Task: estimate the PET-MAD-S 1.6 (machine-learned potential) result for substitutional scandium on the yttrium site (Sc_Y) in AlB2-type YB₂ in P6/mmm (sublattice concentration 1/8).
Answer: energy of substitution -0.59 eV

Task: estimate the GGA-PBE result for substitutional manganese on the tungsten site (Mn_W) in Ge2 Mo1 Si2 W1 in P4mm (sublattice concentration 1/4).
Answer: energy of substitution 0.37 eV